Simulation summary

According to DFT-r2SCAN, In3ZnAsSe4 [P1, no. 1] has a calculated maximum gap around the Fermi energy of 1.264 eV and a calculated energy gap between occupied and unoccupied states of 1.264 eV.
At the DFT-PBEsol level, P substituting for O (4-fold site) in fergusonite LuNbO4 [C2/c] (6.25% P) (remark: doubtful) shows a calculated maximum gap around the Fermi energy of 1.117 eV.